| Crystal | Space group | Functional | Energy of mixing ΔE_mix (reference states: Na2H4BO4Cl and Na2H4InO4Cl, both in space group P4/nmm) [meV/atom] |
|---|---|---|---|
| Na4H8InBO8Cl2 | P-4m2 | r²SCAN | 0.559 |